DFT results

interfacial Co in the Ir(111)/Al2O3(0001) coincidence interface (alpha polymorph of Al2O3, Al-terminated), 0.77 nm² of interface per solute atom, surface cell ratio 3:1, relative rotation 30°, residual Al2O3 strain -1.1% / -1.1% by RPBE (remark: not checked against measurements; an idealized interface, with no sites tried inside the Al2O3; the cell's two interfaces act on each other across the thin layer) -> segregation energy at the most stable site, relative to a substitutional site in bulk Ir (negative = favorable segregation) -0.33 eV